First-principles data

Formula	Space group	System	Functional	Remark	Formation energy [eV]
orthorhombic Ti$_2$CoNiSi$_8$	Cmmm, no. 65	$\mathrm{Si_{Ti}}^{×}$, 24-atom cell, from the pure elements	rev-vdW-DF2	doubtful: it includes the strain energy of another functional's geometry	3.6
GaP	-	$\mathrm{P_{Ga}}^{×}$, 32-atom cell, Ga-rich	PBEsol	-	3.6
rhombohedral Sc$_4$In$_2$AlN$_7$	R3m, no. 160	$\mathrm{V_{N}}^{×}$ (site 4 of 7), 42-atom cell, from the pure elements	SevenNet-l3i5 (machine-learned potential)	-	3.7
tetragonal ordered Hf$_{0.5}$Zr$_{0.25}$Ti$_{0.25}$O$_2$	I$\bar{4}$2m, no. 121	$\mathrm{V_{Hf}}^{×}$, 24-atom cell, from the pure elements	PW91	doubtful: it includes the strain energy of another functional's geometry	16.1
InGa2P3	I-4m2	neutral P-on-Ga antisite, 30-atom cell, from the pure elements	LDA	doubtful: it includes the strain energy of another functional's geometry	2.6
cubic Li$_3$TlTe$_3$	Pm$\bar{3}$m, no. 221	$\mathrm{V_{Te}}^{×}$, 28-atom cell, from the pure elements	LDA	doubtful: it includes the strain energy of another functional's geometry	-0.2
monoclinic GaAl$_5$As$_6$	C2/m, no. 12	$\mathrm{Ga_{Al}}^{×}$ (site 3 of 3), 36-atom cell, from the pure elements	PET-OMat-S (machine-learned potential)	-	0.5
GeSSe	P3m1	neutral S interstitial, 24-atom cell, from the pure elements	PBE+D3(BJ)	-	0.6